Relaxed structures from a DFT study of an As vacancy near the interface of pseudomorphic In0.5Al0.5As on In0.5Ga0.5As(001)

They can include metastable forms and reference structures, such as a clean host or a free molecule. Learned potentials proposed many of the starting structures, and made any amorphous part.

A periodic cell (Al24As95Ga24In48, charge -4, net moment 1 μB), relaxed in r2SCAN:
191
Lattice="11.8138 0 0 0 11.8138 0 0 0 35.1779" pbc="T T T"
As 10.207 1.442 0.67
As 4.301 1.452 0.68
As 1.589 4.426 0.679
As 7.494 4.428 0.675
As 4.3 7.348 0.668
As 10.208 7.359 0.681
As 1.587 10.334 0.676
As 7.497 10.335 0.679
Ga 2.949 2.944 2.149
Ga 8.859 2.939 2.136
Ga 2.953 8.845 2.136
Ga 8.856 8.852 2.149
In 5.902 5.897 2.159
In 11.809 5.895 2.169
In 5.902 11.802 2.168
In 11.809 11.804 2.159
As 1.588 1.474 3.627
As 7.498 1.477 3.629
As 4.31 4.415 3.631
As 10.212 4.406 3.624
As 1.591 7.384 3.629
As 7.495 7.381 3.626
As 4.305 10.312 3.623
As 10.216 10.322 3.631
Ga 8.86 0 5.096
In 5.909 2.949 5.12
In 0.005 2.955 5.113
Ga 2.953 5.906 5.096
Ga 8.87 5.905 5.088
In 0.003 8.856 5.12
In 5.912 8.861 5.113
Ga 2.963 11.812 5.088
As 4.313 1.463 6.573
As 10.224 1.467 6.573
As 1.595 4.441 6.574
As 7.504 4.443 6.571
As 4.317 7.374 6.574
As 10.22 7.371 6.572
As 7.502 10.348 6.574
As 1.596 10.351 6.571
Ga 2.968 2.963 8.043
Ga 8.869 2.963 8.042
Ga 2.962 8.871 8.042
Ga 8.874 8.87 8.043
In 0.009 0.006 8.073
In 5.917 0.01 8.063
In 0.01 5.918 8.064
In 5.915 5.91 8.072
As 1.602 1.5 9.524
As 7.51 1.497 9.518
As 4.32 4.425 9.526
As 10.229 4.43 9.521
As 1.603 7.406 9.518
As 7.509 7.405 9.521
As 4.321 10.338 9.522
As 10.226 10.335 9.526
Ga 2.965 0.018 10.999
Ga 8.879 0.021 10.998
In 0.012 2.969 11.026
In 5.92 2.962 11.019
Ga 2.974 5.93 10.995
Ga 8.866 5.918 10.996
In 0.017 8.878 11.019
In 5.916 8.871 11.022
As 4.33 1.474 12.477
As 10.228 1.486 12.479
As 1.612 4.461 12.465
As 7.506 4.456 12.47
As 4.32 7.394 12.477
As 10.233 7.383 12.464
As 1.608 10.368 12.473
As 7.509 10.368 12.465
Ga 2.977 2.984 13.947
Ga 8.863 8.871 13.933
In 0.027 0.033 13.974
Ga 8.87 2.975 13.952
In 0.012 5.918 13.974
In 5.904 5.914 13.972
Ga 2.979 8.9 13.959
In 5.913 11.809 13.993
As 1.631 1.514 15.414
As 7.493 1.519 15.416
As 4.324 4.434 15.433
As 10.232 4.43 15.418
As 1.612 7.421 15.403
As 7.502 7.409 15.402
As 10.227 10.345 15.388
As 4.325 10.339 15.464
Ga 8.861 0.015 16.859
In 0.053 2.99 16.917
Ga 2.954 5.941 16.91
Ga 8.835 5.903 16.881
In 0.014 8.89 16.893
Ga 3.032 0.108 16.95
In 5.908 2.964 16.978
In 5.893 8.809 16.958
As 10.245 1.472 18.31
As 10.19 7.413 18.306
As 1.624 10.383 18.319
As 7.488 10.375 18.33
As 1.645 4.459 18.38
As 7.473 4.506 18.392
As 4.362 7.276 18.443
As 4.236 1.653 18.504
Al 8.854 2.956 19.745
In 0.034 0.031 19.824
In 5.893 0.081 19.792
In 11.805 5.945 19.757
Al 2.959 8.851 19.753
Al 8.822 8.863 19.783
In 5.649 5.529 20.191
Al 3.113 3.434 20.252
As 1.645 1.552 21.213
As 10.223 4.425 21.223
As 7.468 7.339 21.168
As 1.623 7.377 21.22
As 4.31 10.337 21.225
As 10.202 10.334 21.221
As 7.488 1.554 21.26
Al 3.03 5.493 22.244
In 5.653 3.33 22.277
Al 2.955 0.044 22.658
Al 8.823 0.011 22.653
In 11.809 2.925 22.699
Al 8.833 5.914 22.656
In 0.012 8.849 22.668
In 5.882 8.785 22.669
As 4.353 1.585 24.017
As 4.21 7.221 23.974
As 10.186 1.447 24.149
As 1.615 4.44 24.101
As 7.466 4.388 24.059
As 10.209 7.378 24.135
As 1.621 10.338 24.124
As 7.478 10.327 24.118
In 5.873 0.053 25.506
Al 2.946 2.938 25.523
Al 8.818 2.96 25.543
In 5.886 5.9 25.488
Al 2.985 8.78 25.488
In 0.008 5.885 25.562
Al 8.841 8.856 25.566
In 0.002 11.793 25.579
As 1.606 1.472 27.043
As 7.493 1.472 27.043
As 4.299 4.419 27.024
As 10.191 4.414 27.038
As 1.61 7.378 27.037
As 7.481 7.366 27.027
As 4.295 10.319 26.985
As 10.201 10.318 27.056
In 5.887 2.948 28.49
In 11.802 2.944 28.49
Al 2.953 5.889 28.48
Al 8.839 5.894 28.481
In 0.001 8.839 28.497
In 5.89 8.862 28.469
Al 2.95 11.781 28.469
Al 8.844 11.807 28.491
As 4.292 1.446 29.966
As 10.202 1.46 29.979
As 1.595 4.422 29.973
As 7.494 4.423 29.98
As 4.299 7.371 29.969
As 10.2 7.358 29.97
As 1.597 10.328 29.978
As 7.494 10.328 29.972
Al 2.943 2.932 31.419
Al 8.848 2.941 31.43
In 5.894 5.898 31.444
In 11.802 5.889 31.442
Al 2.945 8.843 31.429
Al 8.849 8.844 31.419
In 5.894 11.799 31.442
In 11.805 11.8 31.444
As 1.595 1.47 32.916
As 7.498 1.468 32.916
As 4.291 4.401 32.907
As 10.2 4.407 32.919
As 1.592 7.374 32.915
As 7.503 7.379 32.915
As 4.293 10.314 32.919
As 10.199 10.308 32.907
In 5.896 2.942 34.391
In 11.805 2.936 34.395
Al 2.945 5.885 34.368
Al 8.85 5.895 34.376
In 5.898 8.844 34.395
In 11.804 8.847 34.392
Al 2.943 11.8 34.376
Al 8.853 11.794 34.367

A periodic cell (Al24As95Ga24In48, charge -4, net moment 1 μB), relaxed in r2SCAN:
191
Lattice="11.8138 0 0 0 11.8138 0 0 0 35.1779" pbc="T T T"
As 4.339 1.501 0.678
As 10.242 1.502 0.683
As 1.625 4.492 0.669
As 7.532 4.477 0.686
As 4.335 7.411 0.685
As 10.244 7.406 0.679
As 1.624 10.384 0.685
As 7.531 10.398 0.669
Ga 2.962 2.981 2.136
Ga 8.867 8.887 2.136
In 0.014 0.024 2.175
In 5.919 0.019 2.161
Ga 8.876 2.975 2.154
In 0.012 5.926 2.161
In 5.921 5.93 2.175
Ga 2.968 8.883 2.155
As 1.615 1.507 3.625
As 7.514 1.497 3.63
As 4.326 4.435 3.63
As 10.237 4.437 3.63
As 1.607 7.404 3.63
As 7.521 7.413 3.626
As 4.331 10.343 3.63
As 10.233 10.341 3.629
In 11.807 2.94 5.112
In 5.906 2.952 5.12
Ga 2.957 5.904 5.096
Ga 8.848 5.898 5.09
In 5.9 8.845 5.115
In 11.812 8.859 5.12
Ga 2.942 11.805 5.089
Ga 8.864 11.81 5.096
As 4.313 1.449 6.565
As 10.221 1.454 6.578
As 1.59 4.427 6.566
As 7.504 4.426 6.579
As 4.312 7.359 6.581
As 10.219 7.357 6.566
As 1.597 10.334 6.578
As 7.499 10.333 6.566
Ga 2.94 2.921 8.032
Ga 8.839 2.916 8.05
Ga 8.847 8.828 8.035
In 5.888 5.867 8.067
In 11.797 5.876 8.066
Ga 2.93 8.825 8.05
In 5.891 11.782 8.065
In 11.798 11.78 8.065
As 7.488 1.439 9.526
As 1.586 1.452 9.514
As 4.296 4.368 9.516
As 10.205 4.383 9.52
As 1.579 7.349 9.527
As 7.487 7.36 9.511
As 4.3 10.29 9.52
As 10.206 10.284 9.514
In 5.871 2.881 11.017
In 11.798 2.91 11.014
Ga 2.925 5.841 10.99
Ga 8.833 5.861 10.991
In 5.885 8.812 11.018
In 11.781 8.801 11.017
Ga 8.827 11.743 10.994
Ga 2.938 11.771 10.995
As 10.194 1.407 12.438
As 7.455 4.393 12.442
As 4.294 7.301 12.445
As 1.578 10.29 12.449
As 4.303 1.388 12.495
As 1.578 4.383 12.477
As 10.184 7.32 12.473
As 7.476 10.283 12.482
Ga 8.811 2.883 13.898
Ga 2.933 8.784 13.917
In 11.786 11.754 13.938
Ga 2.953 2.905 13.952
In 5.872 5.844 13.98
In 11.778 5.843 13.969
Ga 8.804 8.776 13.967
In 5.875 11.709 14.019
As 1.585 1.413 15.372
As 7.468 1.442 15.399
As 4.291 4.365 15.439
As 10.131 4.364 15.352
As 1.568 7.346 15.389
As 7.464 7.305 15.45
As 4.325 10.137 15.441
As 10.19 10.264 15.382
In 11.734 2.886 16.789
Ga 2.966 11.709 16.799
Ga 8.76 5.754 16.948
Ga 2.932 5.898 16.911
In 11.78 8.804 16.891
Ga 8.814 11.735 16.853
In 5.988 2.992 16.968
In 5.827 8.606 17.081
As 4.311 1.381 18.209
As 1.474 4.386 18.217
As 10.194 1.406 18.282
As 10.163 7.329 18.311
As 1.591 10.306 18.297
As 7.468 10.259 18.332
As 7.335 4.56 18.546
As 4.31 7.048 18.611
Al 2.997 2.974 19.574
Al 8.823 2.965 19.674
Al 2.95 8.797 19.737
In 0.02 0 19.779
In 11.801 5.898 19.782
Al 8.78 8.752 19.844
In 5.91 11.813 19.782
In 4.424 4.897 20.743
As 7.335 7.176 21.05
As 1.656 1.537 21.151
As 7.555 1.484 21.205
As 10.189 4.414 21.216
As 1.48 7.51 21.243
As 4.306 10.306 21.219
As 10.166 10.348 21.188
In 5.998 3.279 22.369
Al 8.886 0.039 22.648
Al 3.015 0.078 22.627
In 0.066 3.017 22.635
Al 8.826 6.001 22.601
Al 3.016 6.141 22.601
In 6.023 8.813 22.58
In 11.761 8.98 22.709
As 4.409 1.656 23.97
As 10.26 1.533 24.116
As 1.686 4.544 24.062
As 7.591 4.481 24.144
As 10.213 7.426 24.14
As 1.642 10.432 24.127
As 7.526 10.386 24.115
As 4.345 7.526 24.181
In 5.921 0.133 25.478
Al 3.018 3.027 25.49
In 0.055 5.963 25.547
In 5.946 5.957 25.534
In 0.04 0.077 25.587
Al 8.923 3.026 25.578
Al 8.878 8.921 25.573
Al 3.004 8.982 25.605
As 7.548 1.539 27.034
As 1.664 1.576 27.027
As 4.338 4.486 27.032
As 1.642 7.462 27.047
As 10.275 4.496 27.067
As 7.532 7.445 27.054
As 10.245 10.393 27.055
As 4.362 10.471 27.051
Al 2.995 0.099 28.499
Al 8.891 0.062 28.494
In 0.062 3.024 28.512
In 5.946 3.017 28.488
Al 2.995 5.971 28.485
Al 8.9 5.975 28.495
In 0.034 8.919 28.512
In 5.94 8.944 28.489
As 4.348 1.55 29.997
As 10.257 1.531 29.974
As 1.654 4.506 29.996
As 7.546 4.499 29.974
As 4.345 7.447 29.97
As 10.246 7.439 29.994
As 1.642 10.419 29.971
As 7.546 10.405 29.99
Al 8.897 3.011 31.42
In 5.94 5.967 31.442
Al 2.986 8.924 31.419
Al 8.892 8.918 31.444
In 0.033 0.055 31.451
In 5.938 0.058 31.456
Al 2.994 3.019 31.452
In 0.034 5.962 31.458
As 1.637 1.536 32.924
As 7.549 1.546 32.91
As 4.346 4.485 32.929
As 10.242 4.468 32.919
As 7.541 7.441 32.925
As 1.641 7.457 32.91
As 4.334 10.377 32.918
As 10.247 10.382 32.926
Al 2.982 0.041 34.381
Al 8.883 0.051 34.372
In 0.026 2.998 34.403
In 5.937 2.992 34.399
Al 8.889 5.946 34.38
Al 2.977 5.963 34.372
In 0.027 8.898 34.401
In 5.931 8.905 34.401

A periodic cell (Al24As95Ga24In48, charge -4, net moment 1 μB), relaxed in r2SCAN:
191
Lattice="11.8138 0 0 0 11.8138 0 0 0 35.1779" pbc="T T T"
As 4.315 1.463 0.668
As 10.221 1.464 0.676
As 1.599 4.45 0.677
As 7.505 4.452 0.67
As 4.315 7.372 0.677
As 10.222 7.369 0.67
As 1.598 10.358 0.671
As 7.506 10.357 0.677
Ga 2.96 2.95 2.138
Ga 8.865 2.958 2.137
Ga 2.958 8.864 2.139
Ga 8.867 8.857 2.138
In 0.005 0.002 2.164
In 5.911 0.005 2.164
In 0.005 5.911 2.166
In 5.913 5.908 2.164
As 1.606 1.478 3.63
As 7.515 1.483 3.623
As 4.321 4.412 3.621
As 10.23 4.416 3.629
As 1.609 7.389 3.625
As 7.513 7.385 3.63
As 4.323 10.323 3.629
As 10.228 10.319 3.621
In 0.012 2.945 5.115
In 5.918 2.945 5.107
Ga 2.966 5.895 5.08
Ga 8.873 5.897 5.087
In 0.011 8.852 5.107
In 5.918 8.851 5.115
Ga 2.965 11.803 5.087
Ga 8.872 11.803 5.079
As 4.332 1.447 6.564
As 10.237 1.444 6.564
As 1.613 4.426 6.568
As 7.517 4.425 6.566
As 4.331 7.349 6.566
As 10.238 7.356 6.565
As 1.608 10.332 6.567
As 7.518 10.334 6.566
Ga 2.975 2.932 8.03
Ga 8.882 2.932 8.027
Ga 2.973 8.838 8.027
Ga 8.879 8.843 8.03
In 0.017 5.887 8.052
In 5.928 5.888 8.057
In 0.019 11.797 8.056
In 5.922 11.792 8.053
As 1.624 1.458 9.518
As 7.522 1.46 9.516
As 4.345 4.384 9.522
As 10.239 4.395 9.513
As 1.616 7.366 9.517
As 7.532 7.367 9.517
As 4.331 10.3 9.514
As 10.245 10.301 9.522
In 0.027 2.927 10.989
In 5.938 2.916 11.02
Ga 2.978 5.87 10.969
Ga 8.888 5.876 10.989
In 0.024 8.83 11.01
In 5.929 8.829 10.99
Ga 2.978 11.779 10.99
Ga 8.881 11.786 10.977
As 4.345 7.324 12.446
As 4.34 1.427 12.479
As 10.247 1.439 12.452
As 1.62 4.407 12.457
As 7.538 4.401 12.478
As 10.253 7.337 12.477
As 1.627 10.297 12.478
As 7.522 10.312 12.456
Ga 2.987 2.931 13.922
Ga 8.91 2.919 13.936
Ga 2.984 8.784 13.921
Ga 8.879 8.825 13.916
In 0.023 11.781 13.933
In 0.038 5.867 13.964
In 5.926 5.859 13.952
In 5.927 11.756 13.964
As 1.621 1.458 15.379
As 7.521 1.461 15.387
As 4.332 4.387 15.42
As 10.277 4.373 15.432
As 1.653 7.32 15.435
As 7.525 7.351 15.392
As 4.352 10.213 15.401
As 10.246 10.288 15.383
Ga 2.98 11.741 16.786
Ga 8.884 11.786 16.826
In 0.101 2.936 16.94
In 5.95 2.936 16.903
Ga 8.867 5.857 16.864
In 5.908 8.724 16.949
In 0.029 8.808 16.86
Ga 3.014 5.855 16.956
As 4.338 1.353 18.251
As 10.229 1.452 18.299
As 10.252 7.327 18.323
As 1.614 10.32 18.299
As 7.539 10.286 18.284
As 7.471 4.48 18.373
As 1.747 4.333 18.478
As 4.392 7.229 18.508
Al 8.829 2.932 19.729
In 0.026 5.83 19.798
Al 8.884 8.838 19.76
Al 2.998 8.859 19.753
In 5.972 11.774 19.76
In 11.775 11.757 19.769
Al 3.115 2.718 19.918
In 5.854 5.66 20.228
As 1.524 1.4 21.239
As 7.371 1.616 21.225
As 10.159 4.428 21.228
As 7.552 7.422 21.234
As 1.548 7.458 21.183
As 4.296 10.362 21.236
As 10.113 10.387 21.235
In 5.193 3.245 21.736
Al 2.943 0.042 22.725
Al 8.755 0.114 22.661
In 11.772 2.954 22.655
Al 8.785 5.895 22.739
In 5.944 8.908 22.66
In 11.748 8.916 22.684
Al 2.349 6.585 23.318
As 7.311 4.295 23.911
As 4.346 1.675 23.955
As 10.166 1.515 24.149
As 1.586 4.402 24.133
As 10.174 7.403 24.151
As 4.412 7.468 24.234
As 1.576 10.364 24.152
As 7.485 10.418 24.158
In 5.852 0.16 25.504
Al 8.754 3.055 25.494
In 5.999 5.828 25.544
In 11.792 0.047 25.592
Al 2.979 2.95 25.555
In 0.012 5.954 25.584
Al 2.938 8.887 25.596
Al 8.831 8.898 25.586
As 7.496 1.539 27.036
As 4.294 4.459 27.042
As 10.16 4.471 27.017
As 4.284 10.439 27.018
As 1.588 1.527 27.055
As 1.601 7.417 27.091
As 7.484 7.415 27.053
As 10.196 10.361 27.061
Al 2.937 0.049 28.51
Al 8.834 0.042 28.488
In 5.889 2.988 28.511
In 11.771 3.007 28.486
Al 2.953 5.928 28.516
Al 8.846 5.945 28.5
In 5.872 8.924 28.471
In 11.799 8.891 28.534
As 4.298 1.501 29.993
As 10.2 1.497 29.972
As 1.585 4.456 29.977
As 7.497 4.469 29.983
As 4.306 7.415 29.973
As 10.202 7.396 29.993
As 1.595 10.379 29.989
As 7.493 10.371 29.967
Al 2.94 2.978 31.435
Al 8.849 2.976 31.427
Al 2.946 8.881 31.431
Al 8.846 8.888 31.427
In 5.901 0.022 31.456
In 11.8 0.032 31.456
In 5.902 5.943 31.456
In 11.811 5.929 31.462
As 1.6 1.507 32.919
As 7.509 1.504 32.916
As 4.296 4.444 32.91
As 10.206 4.431 32.912
As 1.605 7.412 32.92
As 7.512 7.418 32.919
As 4.3 10.34 32.913
As 10.201 10.345 32.911
Al 2.949 0.01 34.37
Al 8.856 0.013 34.375
In 5.9 2.971 34.393
In 11.808 2.967 34.402
Al 2.951 5.919 34.378
Al 8.858 5.918 34.37
In 5.902 8.874 34.402
In 11.807 8.876 34.395

A periodic cell (Al24As95Ga24In48, charge -4, net moment 1 μB), relaxed in r2SCAN:
191
Lattice="11.8138 0 0 0 11.8138 0 0 0 35.1779" pbc="T T T"
As 4.304 1.467 0.669
As 10.212 1.476 0.687
As 7.5 4.449 0.682
As 1.589 4.454 0.682
As 4.306 7.385 0.689
As 10.212 7.372 0.671
As 1.593 10.355 0.683
As 7.498 10.361 0.681
Ga 2.952 2.954 2.134
Ga 8.86 8.861 2.134
In 5.903 0.009 2.156
In 11.81 0.004 2.171
Ga 8.857 2.96 2.151
In 5.904 5.911 2.172
In 11.81 5.915 2.158
Ga 2.951 8.867 2.152
As 1.603 1.482 3.629
As 7.505 1.479 3.627
As 4.313 4.41 3.624
As 10.228 4.421 3.63
As 1.598 7.386 3.629
As 7.51 7.389 3.63
As 4.322 10.328 3.629
As 10.22 10.317 3.624
In 0.006 2.943 5.115
In 5.918 2.953 5.11
Ga 2.971 5.9 5.087
Ga 8.864 5.898 5.091
In 5.913 8.849 5.115
In 0.011 8.86 5.11
Ga 2.957 11.804 5.09
Ga 8.877 11.807 5.086
As 4.333 1.448 6.563
As 10.235 1.449 6.572
As 1.611 4.425 6.567
As 7.521 4.423 6.572
As 4.329 7.355 6.573
As 10.239 7.357 6.564
As 1.612 10.329 6.573
As 7.517 10.332 6.567
Ga 2.975 2.931 8.03
Ga 8.885 2.936 8.04
Ga 2.977 8.842 8.04
Ga 8.881 8.841 8.032
In 0.02 5.889 8.063
In 5.931 5.89 8.053
In 0.022 11.798 8.053
In 5.926 11.795 8.064
As 1.625 1.458 9.512
As 7.53 1.46 9.518
As 4.35 4.382 9.505
As 10.246 4.396 9.52
As 1.625 7.364 9.519
As 7.533 7.367 9.512
As 4.338 10.302 9.521
As 10.251 10.297 9.508
In 0.036 2.927 11.003
In 5.938 2.918 11.018
Ga 2.988 5.859 10.973
Ga 8.898 5.885 10.992
In 0.028 8.829 11.01
In 5.939 8.831 11.003
Ga 2.99 11.79 10.994
Ga 8.886 11.774 10.98
As 10.257 1.423 12.442
As 4.356 7.314 12.441
As 4.352 1.427 12.477
As 1.644 4.394 12.457
As 7.539 4.408 12.46
As 10.261 7.338 12.473
As 1.633 10.306 12.46
As 7.537 10.305 12.46
Ga 3.002 2.918 13.946
Ga 8.905 2.907 13.923
Ga 2.996 8.79 13.915
Ga 8.893 8.819 13.936
In 0.056 5.861 13.952
In 5.946 5.864 13.97
In 0.037 11.778 13.951
In 5.942 11.757 13.969
As 1.645 1.434 15.396
As 7.531 1.454 15.387
As 4.351 4.381 15.421
As 10.292 4.356 15.381
As 1.65 7.337 15.411
As 7.548 7.349 15.412
As 4.372 10.209 15.386
As 10.258 10.283 15.392
Ga 3.013 11.711 16.82
In 0.074 2.912 16.918
In 5.957 2.922 16.927
Ga 8.919 5.832 16.853
Ga 3.016 5.871 16.928
In 0.04 8.806 16.887
Ga 8.889 11.773 16.852
In 5.93 8.751 16.966
As 4.364 1.33 18.269
As 10.251 1.418 18.308
As 7.576 4.415 18.33
As 10.273 7.31 18.332
As 1.645 10.282 18.326
As 7.535 10.312 18.328
As 1.693 4.362 18.392
As 4.407 7.227 18.464
Al 3.066 2.767 19.808
Al 8.846 2.856 19.8
In 0.065 5.849 19.849
Al 3.017 8.804 19.802
Al 8.888 8.816 19.775
In 11.798 11.725 19.791
In 6.028 0.04 19.878
In 5.938 5.609 20.074
As 1.529 1.427 21.209
As 10.184 4.42 21.235
As 7.534 7.393 21.229
As 10.192 10.293 21.249
As 4.311 10.358 21.239
As 1.679 7.337 21.303
As 7.379 1.682 21.372
In 4.456 3.937 21.769
Al 8.799 0.093 22.591
Al 2.962 0.077 22.703
In 11.808 2.975 22.69
Al 8.789 5.876 22.743
In 0.02 8.845 22.704
In 5.915 8.864 22.687
Al 3.023 5.891 22.896
As 4.332 1.781 23.869
As 7.298 4.304 23.913
As 10.17 1.51 24.137
As 7.48 10.428 24.123
As 1.479 4.498 24.245
As 10.164 7.42 24.157
As 1.592 10.388 24.151
As 4.319 7.482 24.267
In 5.827 0.225 25.403
Al 2.933 2.968 25.523
Al 8.746 3.069 25.474
In 5.98 5.866 25.517
In 11.781 0.053 25.584
Al 8.813 8.928 25.576
Al 2.947 8.964 25.643
In 11.706 5.966 25.675
As 7.476 1.542 27.013
As 4.279 4.47 27.023
As 4.316 10.498 27.023
As 1.58 1.529 27.059
As 10.106 4.45 27.084
As 1.579 7.445 27.079
As 7.48 7.429 27.054
As 10.183 10.377 27.065
Al 2.931 0.068 28.514
Al 8.813 0.056 28.476
In 5.873 3 28.48
In 11.773 3.003 28.494
Al 2.943 5.939 28.488
Al 8.809 5.959 28.525
In 5.874 8.942 28.459
In 11.784 8.907 28.53
As 4.289 1.525 30.002
As 10.18 1.505 29.976
As 1.582 4.471 29.982
As 7.464 4.471 29.996
As 4.29 7.434 29.959
As 10.188 7.414 30.006
As 1.585 10.39 29.993
As 7.487 10.382 29.98
In 5.886 0.033 31.45
In 11.784 0.04 31.448
Al 2.93 2.994 31.445
Al 8.832 2.985 31.427
In 5.872 5.955 31.445
Al 2.935 8.89 31.425
Al 8.834 8.899 31.442
In 11.798 5.936 31.455
As 1.585 1.508 32.926
As 7.497 1.51 32.923
As 10.194 4.438 32.915
As 4.285 4.46 32.93
As 1.595 7.418 32.921
As 7.492 7.415 32.926
As 4.289 10.347 32.915
As 10.196 10.358 32.929
Al 2.941 0.012 34.371
Al 8.843 0.023 34.382
In 5.891 2.974 34.393
In 11.797 2.977 34.398
Al 2.935 5.932 34.386
Al 8.848 5.92 34.371
In 5.891 8.884 34.398
In 11.8 8.877 34.395

A periodic cell (Al24As95Ga24In48, charge -3), relaxed in r2SCAN:
191
Lattice="11.8138 0 0 0 11.8138 0 0 0 35.1779" pbc="T T T"
As 4.311 1.469 0.687
As 10.218 1.468 0.688
As 1.603 4.435 0.688
As 7.511 4.438 0.688
As 4.312 7.375 0.687
As 10.218 7.375 0.687
As 1.603 10.343 0.688
As 7.51 10.344 0.687
In 0.004 0 2.165
In 5.911 0 2.163
Ga 2.957 2.952 2.153
Ga 8.865 2.954 2.153
In 0.004 5.906 2.164
In 5.911 5.907 2.165
Ga 2.958 8.86 2.152
Ga 8.864 8.86 2.152
As 1.597 1.484 3.63
As 7.504 1.485 3.628
As 4.316 4.424 3.629
As 10.224 4.424 3.629
As 1.597 7.392 3.628
As 7.505 7.392 3.629
As 4.317 10.331 3.629
As 10.223 10.331 3.629
Ga 2.957 0.002 5.095
Ga 8.864 0.003 5.094
In 0.003 2.955 5.115
In 5.911 2.955 5.114
Ga 2.957 5.91 5.094
Ga 8.865 5.908 5.093
In 0.004 8.862 5.114
In 5.91 8.862 5.115
As 4.315 1.47 6.569
As 10.222 1.47 6.57
As 1.596 4.445 6.568
As 7.506 4.442 6.567
As 4.316 7.377 6.57
As 10.223 7.376 6.568
As 1.597 10.35 6.568
As 7.504 10.351 6.568
Ga 2.956 2.96 8.038
Ga 8.863 2.957 8.041
Ga 2.956 8.866 8.041
Ga 8.864 8.864 8.038
In 0.004 0.003 8.063
In 5.91 0.004 8.064
In 0.003 5.911 8.065
In 5.911 5.907 8.061
As 1.596 1.496 9.507
As 7.502 1.495 9.512
As 4.316 4.422 9.508
As 10.222 4.423 9.511
As 1.597 7.401 9.511
As 7.503 7.401 9.505
As 4.314 10.332 9.512
As 10.223 10.328 9.509
Ga 2.956 0.014 10.986
Ga 8.863 0.004 10.983
In 0.003 2.96 11.014
In 5.902 2.954 11.016
Ga 2.963 5.918 10.985
Ga 8.859 5.913 10.984
In 0.004 8.867 11.015
In 5.908 8.862 11.01
As 1.61 4.446 12.444
As 7.491 4.457 12.447
As 7.501 10.355 12.446
As 4.316 1.463 12.465
As 10.22 1.469 12.45
As 4.311 7.387 12.459
As 10.221 7.374 12.451
As 1.595 10.368 12.45
Ga 2.964 2.969 13.944
Ga 8.85 2.96 13.919
In 0.013 5.906 13.946
Ga 2.961 8.9 13.942
Ga 8.854 8.864 13.925
In 0.008 0.018 13.966
In 5.898 5.914 13.967
In 5.903 11.795 13.974
As 1.607 1.498 15.406
As 7.494 1.492 15.385
As 4.313 4.428 15.412
As 10.222 4.417 15.362
As 1.59 7.428 15.372
As 7.493 7.416 15.394
As 4.315 10.334 15.447
As 10.214 10.334 15.386
Ga 8.857 5.903 16.841
Ga 8.847 -0.001 16.869
Ga 2.997 0.078 16.946
In 5.914 2.945 16.928
In 11.799 2.956 16.888
Ga 2.942 5.959 16.867
In -0.001 8.88 16.895
In 5.886 8.821 16.963
As 10.221 1.446 18.333
As 1.559 4.49 18.273
As 7.526 4.466 18.304
As 10.177 7.409 18.31
As 1.619 10.344 18.333
As 4.362 7.263 18.408
As 7.466 10.388 18.355
As 4.236 1.64 18.451
In 0.033 0.009 19.835
In 5.88 0.114 19.833
Al 8.819 2.943 19.764
In 11.801 5.947 19.773
Al 2.968 8.802 19.767
Al 8.782 8.835 19.805
Al 3.053 3.477 20.037
In 5.603 5.347 19.996
As 7.393 7.253 21.115
As 1.661 1.577 21.169
As 10.212 4.418 21.218
As 4.304 10.323 21.222
As 10.187 10.322 21.231
As 7.361 1.679 21.334
As 1.714 7.253 21.254
Al 3.117 5.268 22.394
Al 8.769 0.045 22.638
Al 2.963 0.061 22.638
In 5.553 3.629 22.554
Al 8.828 5.928 22.64
In 0.064 8.815 22.642
In 11.801 2.905 22.679
In 5.875 8.744 22.652
As 4.356 1.582 24.027
As 4.213 7.213 24.012
As 10.181 1.436 24.141
As 10.217 7.392 24.113
As 1.635 10.344 24.107
As 7.468 10.31 24.097
As 1.567 4.38 24.163
As 7.552 4.443 24.16
In 5.88 0.04 25.497
In 5.911 5.941 25.542
Al 2.997 8.797 25.496
Al 2.943 2.9 25.558
Al 8.862 2.95 25.585
In 11.805 5.902 25.569
Al 8.855 8.87 25.556
In 0.007 11.785 25.565
As 7.499 1.462 27.049
As 4.307 4.418 27.029
As 1.615 7.383 27.038
As 4.305 10.33 27.004
As 1.599 1.449 27.07
As 10.216 4.42 27.076
As 7.514 7.397 27.061
As 10.211 10.324 27.06
In 0.014 2.949 28.515
In 5.899 2.951 28.491
Al 2.965 5.894 28.482
Al 8.856 5.905 28.505
In 0.011 8.844 28.499
In 5.907 8.883 28.487
Al 2.959 11.782 28.492
Al 8.857 11.812 28.5
As 4.304 1.46 29.983
As 10.213 1.469 29.992
As 1.619 4.432 29.993
As 7.505 4.426 29.989
As 4.31 7.382 29.975
As 10.216 7.374 29.993
As 1.606 10.326 29.994
As 7.512 10.341 29.996
Al 2.963 2.945 31.44
Al 8.861 2.951 31.44
In 0.007 5.9 31.447
In 5.905 5.907 31.441
Al 2.959 8.848 31.44
Al 8.865 8.857 31.442
In 0.004 11.808 31.447
In 5.909 0.001 31.451
As 1.606 1.477 32.928
As 7.512 1.481 32.932
As 4.31 4.423 32.93
As 10.215 4.422 32.928
As 1.607 7.382 32.931
As 7.511 7.385 32.926
As 4.308 10.327 32.928
As 10.216 10.329 32.931
In 0.005 2.95 34.396
In 5.912 2.954 34.399
Al 2.958 5.902 34.386
Al 8.864 5.906 34.383
In 0.006 8.857 34.397
In 5.912 8.858 34.396
Al 2.958 11.81 34.383
Al 8.864 11.812 34.385
